{"compound": "Na5Nd3Bi2O10", "space_group": "P-1", "method": "r2SCAN+rVV10", "mean linear thermal expansion at 300 K in the full quasi-harmonic approximation by r2SCAN [10⁻⁶/K]": 8.6, "share of the positive part of the expansion at 300 K that modes with a negative Grüneisen parameter cancel, by r2SCAN [%]": 9}
{"compound": "BiMg3O5", "space_group": "P-1", "method": "r2SCAN+rVV10", "volume [Å³/atom]": 11.1}
{"compound": "Ni3CoScAs4", "space_group": "No. 160", "method": "r2SCAN+rVV10", "energy of formation [eV/atom]": -0.50}
{"compound": "Li2O", "space_group": "No. 147", "system": "(10-10) surface", "method": "r2SCAN", "ionization energy [eV]": 3.32}
{"compound": "MoMn3N4", "space_group": "No. 12", "method": "r2SCAN", "net moment [μB/atom]": 0.00}
{"compound": "CuO", "space_group": "No. 221", "lab value": "CuO (monoclinic, C2/c): formation enthalpy = -157.3 kJ/mol", "method": "r2SCAN+U", "energy of formation [eV/atom]": -0.40}
{"compound": "Mn3Hf3C", "space_group": "No. 227", "method": "r2SCAN", "remark": "the magnetic order is undecided", "net moment [μB/atom]": 0.33}
{"compound": "LiAlTiSe4", "space_group": "I-4", "method": "HSEsol", "volume [Å³/atom]": 25.1}